Computed values

compound & case & functional & remark & log10(k/s⁻¹) for barrier crossing from the adsorbed state at 25 °C & log10(k/s⁻¹) for barrier crossing from the adsorbed state at 250 °C & log10(k/s⁻¹) for barrier crossing from the adsorbed state at 600 °C \\
\hline
OH/NH-terminated β-Si$_3$N$_4$(0001) (6.0 OH/nm², 6.0 NH/nm²) & etch step (*N)2SiF2 + HF(g) + NH3(g) → (*N)SiF3 + *NH + NH3(g) (HF breaking the Si-N back bond, with NH3 as the proton's relay; once the site has reacted with 1 HF; the site also has a dative bond to *NH2), 1.50 nm² supercell & transition-state theory on RPBE//r²SCAN+rVV10 & r2SCAN+rVV10 missed its lab check on barriers; a higher saddle may lie on the way; a lower adsorbed state, with the proton already passed, may exist; a lower path may exist; a proton is already shared or passed in the adsorbed state; the saddle covers only a later part of the step; the surface is metastable, as it has a lower form & -21.7 & -7.0 & 0.9 \\